Computed values

* free pair of neutral rhenium and iridium atoms, lowest electronic state found: scalar-relativistic r2SCAN ε_HOMO(R = 0.45 Å) -2.90 eV, ε_HOMO(R = 0.5 Å) -3.51 eV, ε_HOMO(R = 0.6 Å) -3.95 eV, ε_HOMO(R = 0.7 Å) -3.65 eV, ε_HOMO(R = 0.8 Å) -3.70 eV, ε_HOMO(R = 0.9 Å) -4.82 eV
* free pair of neutral rhenium and osmium atoms, lowest electronic state found: scalar-relativistic r2SCAN ε_HOMO(R = 1.6 Å) -4.00 eV, ε_HOMO(R = 1.8 Å) -4.30 eV, ε_HOMO(R = 2 Å) -4.52 eV